{"formula": "L21 SnTiRu2", "case": "hole-type charge carriers", "xc": "r²SCAN+SOC", "remark": "The undoped crystal's own electrons and holes change the coefficient by 10 μV/K or more up to 10¹⁹ per cm³ at 300 K, up to 10¹⁹ at 600 K and up to 10²⁰ at 900 K, and the second set's often at heavier doping and lower temperature too. Those values hang on the gap, and on giving electrons and holes the same relaxation time. HSE06 gives these bands a gap of 0.66 eV", "Seebeck coefficient at 300 K (doping 1e+18 per cm³) [μV/K]": 181, "Seebeck coefficient at 300 K (doping 1e+19 per cm³) [μV/K]": 189, "Seebeck coefficient at 300 K (doping 1e+20 per cm³) [μV/K]": 65}